Calculated properties

In2Ga7 (#162); DFT-r2SCAN; states at the Fermi level: 0.36 per eV per atom